RuIrO4 [I41md] by MACE-MPA-0 (machine-learned potential) → G_H 82.02 GPa, E_VRH 221.7 GPa, ω_max(Γ) of the simulation cell 625.1 cm^-1, mixing enthalpy with respect to P42/mnm RuO2 and P42/mnm IrO2 -6.221 meV/atom, ν_VRH 0.351, polycrystalline longitudinal elastic wave velocity v_l 6.315 km s⁻¹
AsP5 [Cm], sheet, 3 layers by r2SCAN+D3(BJ) (remark: doubtful) → IP 5.01 eV